Simulation summary

Calculations on the reaction Mo(CO)6 → Mo(CO)5* + CO* at a full inhibitor layer of trimethylamine (bound by NMe3 → C3H8N* + ½ H2; 3.3 per nm²), less one molecule per cell, on Mo(110) (clean surface) (1.54 nm² cell) with rev-vdW-DF2//r2SCAN+rVV10 (remark: not checked against measurements; from a constrained structure, not a true saddle; the inhibitors move aside, over an unknown barrier) yield a transition-state energy (relative to the separated reactants) of -4.15 eV and a shift of the transition-state energy by the inhibitor (inhibited less uninhibited surface, each at its best site) of 0.48 eV.
Calculations on the reaction Ru(tmm)(CO)3 → C7H5O3Ru* + H* (by C-H scission; Ru(tmm)(CO)3 = tricarbonyl(trimethylenemethane)ruthenium) at a full inhibitor layer of trimethoxy(propyl)silane (bound by Si(nPr)(OMe)3 → SiC5H13O2* + CH2O* + ½ H2; 2.0 per nm²), less one molecule per cell, on bare W(110) (1.48 nm² cell) with optB88-vdW//r2SCAN+rVV10 (remark: not checked against measurements; the reference layer relaxed to a lower form) yield a transition-state energy (relative to the separated reactants) of -3.60 eV, an activation barrier (from the adsorbed state) of 0.26 eV, a shift of the transition-state energy by the inhibitor (inhibited less uninhibited surface, each at its best site) of 0.98 eV and a reaction energy (from the separated reactants to the adsorbed products) of -4.42 eV.
Calculations on the reaction [C2H3O2]* + HfI4 → I* + [C2H3O2]HfI3 at a full inhibitor layer of acetic acid (bound by AcOH + NH2* → C2H3O2* + NH3; 4.3 per nm²) on amorphous Si3N4 with surface densities of 4.3 NH2 and 4.3 NH per nm² (1.16 nm² cell) with rev-vdW-DF2//r2SCAN+rVV10 (remark: not checked against measurements; its edge-sharing tetrahedra may be unusually reactive; one patch of a glass that a learned potential made; the slab has a lower form) yield a transition-state energy (relative to the separated reactants) of 1.59 eV, an activation barrier (from the adsorbed state) of 2.63 eV, a reaction energy (from the separated reactants to the adsorbed products) of 0.36 eV and a reaction energy (from the separated reactants to the separated products) of 0.30 eV.
Calculations on the reaction Hf(NMe2)4 → Hf(NMe2)3* + NMe2* (Hf(NMe2)4 = tetrakis(dimethylamido)hafnium) at a full inhibitor layer of aniline (bound by aniline → C6H6N* + ½ H2; 1.9 per nm²) on bare Ru(0001) (1.57 nm² cell) with r2SCAN+rVV10 (remark: not checked against measurements; from a constrained structure, not a true saddle) yield a transition-state energy (relative to the separated reactants) of 0.29 eV, an activation barrier (from the adsorbed state) of 1.43 eV and a shift of the transition-state energy by the inhibitor (inhibited less uninhibited surface, each at its best site) of 3.48 eV.
With r2SCAN on r2SCAN+rVV10 geometries, we obtain for the reaction Si-O + H2 → Si-H + H-O of one molecule with one Si-O bond in borophosphosilicate glass (Si28B6P4O75, B:P:Si = 3:2:14) (at one 1.62 Å bond picked as typical, with the attacked Si bonded to 4 O, and the leaving O to 2 Si at an angle of 136° to the bond) (remark: barely checked against measurements; the glass is a bond-switching model; probably about 0.2 eV too low, to judge by coupled cluster on molecules) a transition-state energy (relative to the free gas and the empty glass) of 2.64 eV and an activation barrier (from the molecule's lowest state beside the bond) of 2.36 eV.
Calculations on the reaction Ru(tmm)(CO)3 → Ru(tmm)(CO)2* + CO (Ru(tmm)(CO)3 = tricarbonyl(trimethylenemethane)ruthenium) at a full inhibitor layer of butanethiol (bound by BuSH + OH* → C4H9S* + H2O; 3.3 per nm²) on OH-terminated amorphous HfO2 (6.7 OH nm⁻²) (1.19 nm² cell) with ωB97M-V//r2SCAN+rVV10 (remark: not checked against measurements; a structure isn't fully relaxed; from a constrained structure, not a true saddle; one patch of a glass that a learned potential made) yield a transition-state energy (relative to the separated reactants) of 2.99 eV, an activation barrier (from the adsorbed state) of 3.78 eV and a shift of the transition-state energy by the inhibitor (inhibited less uninhibited surface, each at its best site) of 2.28 eV.
Calculations on the reaction Mo(C6H6)2 → C12H11Mo* + H* (by C-H scission, on the surface's metal atoms) at a full inhibitor layer of butanethiol (bound by BuSH → C4H9S* + ½ H2; 5.6 per nm²) on bare TiN(100) slab (1.78 nm² cell) with optB88-vdW//r2SCAN+rVV10 (remark: not checked against measurements; a structure isn't fully relaxed; from a constrained structure, not a true saddle; the inhibitors move aside, over an unknown barrier; the reference layer relaxed to a lower form) yield a transition-state energy (relative to the separated reactants) of 6.66 eV and a shift of the transition-state energy by the inhibitor (inhibited less uninhibited surface, each at its best site) of 6.35 eV.
Calculations on the reaction [C5H6O2]H* + MoO2Cl2 → [C5H6O2]MoOCl2(OH)* at a full inhibitor layer of acetylacetone (enol) (bound by Hacac → C5H7O2* + ½ H2; 2.4 per nm²) on Pt(111) (clean surface) (1.67 nm² cell) with r2SCAN+rVV10 (remark: not checked against measurements) yield a transition-state energy (relative to the separated reactants) of -0.12 eV, an activation barrier (from the adsorbed state) of 0.65 eV and a reaction energy (from the separated reactants to the adsorbed products) of -1.01 eV.
With ωB97M-V//r2SCAN+rVV10, we obtain for the reaction O-H* + InCp → O-In* + CpH (InCp = (cyclopentadienyl)indium) on OH-terminated amorphous SiO2 (4.1 OH nm⁻²) (1.45 nm² cell) (remark: r2SCAN+rVV10 missed its lab check on barriers; one patch of a glass that a learned potential made; the slab has a lower form) a transition-state energy (relative to the separated reactants) of 0.15 eV.
With r2SCAN+rVV10, we obtain for the reaction Si-O + NH3 → Si-NH2 + H-O of one molecule with one Si-O bond in Si27C18O45H54 supercell representing low-k OSG (SiCOH) with 2 terminal methyls per 3 Si (at one 1.63 Å bond picked for a low transition state, with the attacked Si bonded to 4 O, and the leaving O to 2 Si at an angle of 126° to the bond) (remark: barely checked against measurements; the glass is a bond-switching model; probably about 0.2 eV too low, to judge by coupled cluster on molecules) a transition-state energy (relative to the free gas and the empty glass) of 0.93 eV and an activation barrier (from the molecule's lowest state beside the bond) of 1.34 eV.
Calculations on the reaction O-H* + MoO2Cl2 → O-MoO2Cl* + HCl at a full inhibitor layer of butylphosphonic acid (bound by BuPO3H2 + OH* → PC4H10O3* + H2O; 4.5 per nm²), less one molecule per cell, on hydroxylated monoclinic ZrO2(-111), with 4.5 bridging OH per nm² (1.33 nm² cell) with r2SCAN+rVV10 (remark: not checked against measurements; from a constrained structure, not a true saddle; the reference layer relaxed to a lower form) yield a transition-state energy (relative to the separated reactants) of 0.17 eV, an activation barrier (from the adsorbed state) of 1.19 eV and a shift of the transition-state energy by the inhibitor (inhibited less uninhibited surface, each at its best site) of 2.34 eV.
Calculations on the reaction [C6H6N]* + RuCp2 → C5H5* + [C6H6N]Ru(C5H5) (RuCp2 = bis(cyclopentadienyl)ruthenium) at a full inhibitor layer of aniline (bound by aniline → C6H6N* + ½ H2; 5.4 per nm²) on Cu(111) (clean surface) (1.48 nm² cell) with optB88-vdW//r2SCAN+rVV10 (remark: not checked against measurements; a higher saddle may lie on the way; a surface atom is drawn up, over an unknown barrier; an inhibitor lifts off the surface, over an unknown barrier; from a constrained structure, not a true saddle; includes a rearrangement of the surface; the products lie above the transition state; the top may be a constrained point on the way into the layer) yield a transition-state energy (relative to the separated reactants) of 2.66 eV.